{"formula": "B32 GaLi", "case": "neutral V_Li center, Li-rich case, periodic cell with 32 atoms", "xc": "MS2", "remark": "doubtful", "E_f [eV]": -0.01}
{"formula": "PbSSeSn", "sg": "#8", "xc": "GGA-PBE", "volume per atom [Å³/atom]": 27.3}
{"formula": "(010)-oriented BaS2Sn surface", "sg": "#14", "case": "6.0 Å thick film", "xc": "HSE06@PBE", "electron affinity [eV]": 1.56}
{"formula": "HfSi2Zr", "sg": "#26", "xc": "PET-MAD-S 1.6 (machine-learned potential)", "bulk elastic modulus [GPa]": 134}
{"formula": "Hf4N5Zr", "sg": "#139", "case": "O_N center (next to 2 Hf and 4 Zr), 20% O substitution", "xc": "r2SCAN meta-GGA", "N(E) within ~0.4 eV of EF [states/eV per atom]": 0.318}
{"formula": "Al4CuPt3", "sg": "#146", "case": "Cd_Al center (next to 2 Cu and 5 Pt), 6.25% Cd substitution", "xc": "GGA-PBE", "N(E) within ~0.4 eV of EF [states/eV per atom]": 0.181}
{"formula": "C2GaNb", "sg": "#186", "xc": "HSE03", "theoretical width of the largest electronic gap close to EF [eV]": 0.700, "theoretical E_LUMO − E_HOMO [eV]": 0.700}
{"formula": "(010)-oriented C2GeSi2Sn surface", "sg": "#8", "case": "6.9 Å thick film", "xc": "PET-OMAD-S (machine-learned potential)", "surface energy [J/m2]": 1.38}
{"formula": "Al2GaInN4", "sg": "#111", "case": "neutral N_i center, 32-atom supercell", "xc": "r2SCAN meta-GGA", "maximum host-atom displacement [Å]": 0.679}
{"formula": "β-GaSe", "case": "neutral Se_i center, Ga-rich case, periodic cell with 32 atoms", "xc": "MACE-MPA-0+D3(BJ) (machine-learned potential)", "E_f [eV]": 2.47}
{"formula": "Al10MoW", "sg": "#149", "case": "Ga_Al center (site 2 of 5), site fraction 1/30", "xc": "GGA-PBE", "remark": "doubtful: it includes the strain energy of another functional's geometry", "energy of substitution [eV]": 0.45}
{"formula": "HfSSe", "sg": "#11", "case": "two-dimensional crystal, number of layers: 1", "xc": "r²SCAN+D3(BJ)", "average nearest-neighbor distance ⟨dNN⟩ [Å]": 2.574, "height difference Δz between the highest and lowest atoms [Å]": 3.171, "cell parameter a [Å]": 3.691, "b-axis lattice constant [Å]": 6.380}